AlSc₂Mg (space group Fm-3m) was studied in PW91, where its volume equals 20.9 Å³/atom.